Calculated properties

[DFT-r2SCAN] V_O near the interface of orthorhombic HfO₂ with its (100) face on amorphous Al₂O₃, 4.6 Å into the orthorhombic HfO2 from interface 2, at a site bonded to 3 Hf (remark: one site in one model; the same calculation in HSE06 missed its lab check): effective correlation energy U (charge +1) = 0.54 eV, effective correlation energy U (charge 0) = 1.23 eV, effective correlation energy U (charge -1) = -0.23 eV
[r2SCAN+rVV10] (101)-oriented alpha-cristobalite SiO₂ with 4.9 Q3 Si-OH surface sites per nm², band of the Zr-O stretch of OH bonded to Zr (the higher in wavenumber of 2 such; one mode per cell) at the reacting site before the step Zr-O-H* + Hf(NMe2)4 → Zr-O-Hf(NMe2)3* + HNMe2 (earlier: ZrCl4 binds at O-H and loses Cl as HCl, then H2O replaces the grafted group's Cl with OH, releasing HCl (three times)), 1.6 nm² cell (remark: such values missed their lab check in r2SCAN+rVV10; less sure, as it couples to atoms that were held): harmonic wavenumber = 702 cm-1, harmonic wavenumber with D in place of H = 681 cm-1
[rev-vdW-DF2//r2SCAN+rVV10] clean Al(111), reaction OH* → O* + H* (ligand's decomposition on a metal; following H2O → OH* + H), 1.10 nm² cell (remark: not checked against measurements): activation barrier = 0.79 eV, reverse barrier = 1.32 eV
[harmonic transition-state theory on r2SCAN+rVV10//rev-vdW-DF2] reaction Rh(MeCp)(chd)* + O* → Rh(cyclo[CH2CHCHCHCHCH])(MeCp)* + OH* on Rh(100), chd: 1,3-cyclohexadiene (remark: the same calculation in rev-vdW-DF2 missed its lab check on barriers; an adsorbed state has a lower form, perhaps behind a barrier; a lower minimum lies just before the saddle): log10 of the forward rate constant in s⁻¹ (200 °C, per site at unit coverages) = 13.0, log10 of the forward rate constant in s⁻¹ (300 °C, per site at unit coverages) = 13.1, log10 of the forward rate constant in s⁻¹ (400 °C, per site at unit coverages) = 13.1
[PBEsol (partly with r2SCAN force constants) + T-matrix] zinc-blende GeSi (space group F-43m), Pt on Si's site, ordered model, neutral (remark: not checked against measurements; rough, as its electronic state depends on the k-points; the real, disordered material conducts heat much less well; rough, as an atom is too loosely held to be harmonic; the force constants are rough): lowest resonant phonon-scattering frequency (sharp or broad, from the scattering phase shifts) = 0.20 THz
[r2SCAN + T-matrix and Boltzmann transport] monoclinic HfO₂ (space group P2₁/c), As_{Hf}, charge +1, no free-carrier scattering, averaged over directions (remark: this method missed its lab check on dopants that give free carriers; the defect's scattering is probably a little low; the host's anharmonic force constants fit less well than usual): threshold defect concentration (lowering the lattice thermal conductivity at 300 K by 10%) = 5.9e+19 cm⁻³, threshold defect concentration (lowering the lattice thermal conductivity at 300 K by 50%) = 9.7e+20 cm⁻³
[LAK on r2SCAN geometries] MgZnO2 (Pmc21) with Sb on 6.25% of the Mg sites (1.3×10²¹ cm⁻³), ordered alloy, periodic array of neutral dopants, at the undoped r2SCAN lattice, site symmetry m, no spin-orbit coupling (remark: not checked against measurements; another form is close in energy, and other methods may prefer it; the mass is rough, as the band is strongly mixed): band velocity relative to the undoped band's (corrected for the array's band folding, at the Fermi surface) = 0.73
[HSE06-D3(BJ)//r2SCAN+rVV10] stepped Si(001)-(2×1) (rebonded SB steps, otherwise clean), reaction CH3* + H* → CH4(g) (recombinative desorption) at the two atoms of the upper terrace's last dimer (Si-CH3 and Si-H), 4.73 nm² cell (remark: not checked against measurements; other bonds change too; the steps were kept buckled, though a level form with spins is lower in some methods): reaction energy (to the separated products) = 1.76 eV, desorption energy of the gaseous product = 0.11 eV
[LAK on r2SCAN geometries] a-InGaZnO (In:Ga:Zn = 5:1:6), Ga atom (bonded to 4 O; 2.38 Å from the defect) at interstitial H (charge -1; as a hydroxyl; nearest metals Ga at 2.4 Å, In at 2.5 Å, Ga at 2.5 Å, Zn at 2.6 Å and Zn at 2.6 Å) (remark: such values missed their lab check; a learned potential made the glass; it may ionize in a larger cell; metals trap two of the electrons, and in HSE06 such forms are almost never as stable as charge +1; includes a lasting rearrangement of the glass): quadrupole coupling C_Q of ⁷¹Ga = 15.0 MHz
[r2SCAN+rVV10] wurtzite GaN co-doped with Ca (8.33% of cation sites) and Nb (4.17% of cation sites), stress-free, one quasi-random Ga42Ca4Nb2N48 cell, uniform polarization reversal through the layered hexagonal structure: mean travel of the anions relative to the cations = 1.258 Å, effective charge of an anion over its travel = -2.98 e
[harmonic transition-state theory on RPBE//rev-vdW-DF2] the reaction SiH2I2* → SiHI2* + H* on Si-terminated CoSi2(111) precovered with 2.7 Me-amd per nm², 1.49 nm² cell, Me-amd: N,N'-dimethylacetamidinate (remark: the layer has a lower arrangement that the search missed; the barrier may be too low, as DFT didn't follow the whole path; the reactant is unbound in this method, so this means little): log10 of the forward rate constant in s⁻¹ (200 °C) = 1.0, log10 of the forward rate constant in s⁻¹ (300 °C) = 3.0, log10 of the forward rate constant in s⁻¹ (400 °C) = 4.4
[LAK on r2SCAN geometries] amorphous gallium zinc oxide with an atomic Ga:Zn ratio of 1:1, Zn atom (bonded to 4 O at 1.85 to 2.14 Å), defect-free, quenched sample 7 (remark: such values missed their lab check; a learned potential made the glass): quadrupole coupling C_Q of ⁶⁷Zn = 37.8 MHz
[DFT-PBEsol] (301)-oriented cubic Ni surface (space group Fm3̄m), unreconstructed, vicinal to (100) (remark: not checked against measurements): work function = 4.70 eV; vs lab value: Ni (Fm-3m): work function 5.15 eV (clean metal electrode)
[DFT-r2SCAN] orthorhombic ZrSi₂ (space group Cmcm), vacancy-assisted Ge migration, on Si's site, paired with a vacancy of Si, axes c < a < b (remark: not checked against measurements): solute-vacancy binding energy (positive if they attract) = 0.10 eV
[DFT-HSE06] a Si dangling bond (backed by three C) near the interface of Al2O3 on 4H-SiC(0001), 0.9 Å into the 4H-SiC from interface 1, the Si face, (0001), of 4H-SiC against Al2O3, total charge -1, reaction: among the atoms of Si-H + H in a bond of the channel, a step that breaks C-H, Si-H, O-Al and Al-O and forms Si-C, Si-H, O-Al, Al-O, Al-H, Al-O, O-Al and Al-H (remark: one path at one site in one model; not checked against measurements): reaction energy (final less initial state) = -2.45 eV
[DD-RSH-CAM] cubic ordered Ga₀.₈₇₅Al₀.₁₂₅As (space group F4̄3m), Ba_{Ga}, an ordered alloy, on the 24g site with 4 As neighbours at a mean 2.46 Å (remark: this method missed its lab check on levels): emission width at 300 K (electron capture at charge 0) = 0.31 eV
[PBEsol ΔSCF on r2SCAN+rVV10 geometries] clean W(110), Ti atom (in Cl3Ti; bonded to 3 Cl, and to 4 W of the surface) of the adsorbed product of the step TiCl4 → TiCl3* + Cl*, coverage 0.88 per nm² (remark: its lab check passed, but had no case like this; its calibration, in a metal, may not carry over; the product may have lower forms; less sure for a transition metal in a compound): core-level Ti 2p3/2 binding energy (from the Fermi level, calibrated to one measured line) = 454.64 eV
[DFT-HSE06] cubic boron nitride, substitutional Cu impurity at the B site, M_tot = 3 μ_B at q = +1, M_tot = 2 μ_B at q = 0: mass-weighted displacement ΔQ between the charge states (+1/0) = 0.77 amu^½ Å, largest displacement of an atom between the charge states (+1/0) = 0.07 Å
[DFT-r2SCAN] a-InGaZnO (In:Ga:Zn = 2:3:1), O atom (bonded to 2 In and 2 Zn; 3.87 Å from the defect) at interstitial H (charge -1; as H on metal; nearest metals Ga at 1.7 Å, In at 1.9 Å, Ga at 2.8 Å, Ga at 3.0 Å and Ga at 3.0 Å) (remark: not checked against measurements; a learned potential made the glass; usually not the lowest form at this charge; without the cell's charged background, about 0.2 eV higher per unit of positive charge; with the core hole its sign may differ): initial-state O 1s binding-energy shift (relative to its element's mean in the defect-free film) = -0.17 eV, initial-state O 1s binding-energy shift (relative to the same atom without the defect) = -0.22 eV
[DFT-PBEsol] rutile TiO2 with 1 Mg for Ti and 2 Sb for Ti in 16 formula units, lowest arrangement found, stress-free, space group P1 (remark: not checked against measurements; the rutile cell can't hold a distortion that may lower it): lowest zone-center optical phonon (48-atom cell, no LO-TO splitting) = 46 cm-1, highest zone-center optical phonon (48-atom cell, no LO-TO splitting) = 812 cm-1
[r2SCAN on r2SCAN+rVV10 geometries] pristine InAs (110) facet, surface As atom (bonded to 3 In, and to W of the adsorbate; 0.4 Å below the adsorbate-free surface's top heavy atom) beside the adsorbed product of the step WF6 → WF5* + F*, coverage 0.64 per nm² (remark: the product may have lower forms): Bader charge of As (ground state) = -0.79 e
[harmonic transition-state theory on RPBE//rev-vdW-DF2] Si₂H₆* → 2 SiH₃* on Si-precovered Ru(101̄5) (5.9 Si/nm²), 1.35 nm² cell (remark: an adsorbate has partly split; an adsorbed state may be short-lived; it may split as it lands): log10 of the forward rate constant in s⁻¹ (200 °C) = 9.8, log10 of the forward rate constant in s⁻¹ (300 °C) = 10.2, log10 of the forward rate constant in s⁻¹ (400 °C) = 10.6
[HISS] cubic diamond (C), Zn_{C}, net spin 1 μB at charge -1 and 0 μB at charge -2 (remark: such values missed their lab check): emission width at 0 K (electron capture at charge -1) = 0.25 eV, emission width at 0 K (hole capture at charge -2) = 0.24 eV
[DFT-HSE06] ordered Hf₀.₅Zr₀.₅O₂ (space group Pc), N_{O}–C_{O} pair, polar orthorhombic phase, Hf and Zr in alternate (001) planes, charge 0, spin 1/2, on the O site with 2 Hf and 2 Zr at a mean 2.19 Å and the O site with 2 Hf and 2 Zr at a mean 2.19 Å, about C1 symmetry, nucleus: Hf with 6 O at 2.02 to 2.26 Å and 1 N at 2.56 Å, 3.6 Å from the atom with the most spin: net spin on the atom (in its Voronoi cell) = 0.022 electrons, net s spin on the atom (in its PAW sphere) = 0.001 electrons, net p spin on the atom (in its PAW sphere) = 0.002 electrons, net d spin on the atom (in its PAW sphere) = 0.014 electrons
[RPBE//r2SCAN+rVV10] initially bare 4H-SiC(112̄0) after adsorption of 1.9 F per nm², reaction 1/2 F2(g) → F(surface), 1.07 nm² cell (remark: r2SCAN+rVV10 missed its lab check on metals): mean reaction energy (from zero up to this coverage) = -4.13 eV
[HSE06 on r2SCAN geometries] 4H-SiC (P63mc) doped with vanadium to 1.3×10²¹ cm⁻³ (2.78% of the carbon sites), periodic array of neutral dopants, site beside 4 Si (hexagonal), at the undoped r2SCAN lattice, site symmetry m, no spin-orbit coupling (remark: not checked against measurements; another form is close in energy, and other methods may prefer it): calculated mean energy of the third-lowest majority-spin impurity band in the gap (above the valence band edge) = 1.17 eV, calculated bottom of the third-lowest majority-spin impurity band in the gap (above the valence band edge) = 1.01 eV, calculated top of the third-lowest majority-spin impurity band in the gap (above the valence band edge) = 1.28 eV, filling of the third-lowest majority-spin impurity band in the gap = 100 %, share on V of the third-lowest majority-spin impurity band in the gap = 73 %, share on V's neighbors of the third-lowest majority-spin impurity band in the gap = 6 %
[rev-vdW-DF2//r2SCAN+rVV10] anatase TiO₂(001) surface hydroxylated with 4.7 singly coordinated (terminal) OH per nm², reaction O-H* + ZrCl4 → O-ZrCl3* + HCl (first ligand exchange), 1.28 nm² cell (remark: not checked against measurements): adsorption energy before reaction (negative if bound) = -1.05 eV, reaction energy (from the separated reactants to the separated products) = -0.43 eV, reaction energy (from the separated reactants to the separated products, at the best site found) = -0.58 eV
[DFT-HSE06] rutile GeO₂, vanadium substituting for Ge, charge 0, spin 1/2, about D2h symmetry, nucleus: Ge with 6 O at 1.87 to 1.92 Å, 2.89 Å from the atom with the most spin, mean of 2 alike (remark: the isotropic part lacks core polarization): principal ⁷³Ge hyperfine value (smallest in size) = -25.3 MHz, principal ⁷³Ge hyperfine value (middle in size) = -25.5 MHz, principal ⁷³Ge hyperfine value (largest in size) = -26.9 MHz
[rev-vdW-DF2//r2SCAN+rVV10] fluorinated bixbyite Y₂O₃(111) with 3.1 F/nm², reaction YI3* → Y vacancy + YI3(g) at a top Y atom (originally bonded to 3 O and 3 F), 1.94 nm² cell (remark: not checked against measurements; a state may be metastable): desorption energy of the etch product = 7.45 eV
[r2SCAN + transition-state theory with a kT/h prefactor] Si dangling bond with two Si and one O back bonds near the Si(001)/HfO₂ interface, 0.6 Å into the Si from interface 2, the lower (001) face of Si against HfO2, total charge 0, reaction: Si-H + H2O → Si-OH + H2 (remark: one path at one site in one model; not checked against measurements): log10 of the zero-point-corrected forward rate per second (at 125 °C) = -6.7, log10 of the zero-point-corrected forward rate per second (at 400 °C) = 1.5, log10 of the zero-point-corrected reverse rate per second (at 125 °C) = -19.4, log10 of the zero-point-corrected reverse rate per second (at 400 °C) = -6.0
[DFT-r2SCAN] interstitial C at the (114)[1-10] symmetric tilt grain boundary in C11b WSi2, one solute atom per 0.82 nm² (remark: not checked against measurements): Rice-Wang change in the work of separation per solute atom (negative if embrittling) (solute left where the cleavage finds it) = -1.53 eV, change in the work of separation per area (solute left where the cleavage finds it) = -0.30 J/m², free-surface segregation energy from an interstitial site in bulk WSi2 (negative if bound) (solute left where the cleavage finds it) = -4.47 eV
[RPBE//rev-vdW-DF2] reaction NiCp2* → Ni(cyclo[CCHCHCHCH])(Cp)* + H* on Al-terminated Ni2Al3(10-11) (remark: this method puts whole depositions too far uphill): reaction energy (each species adsorbed separately) = -1.80 eV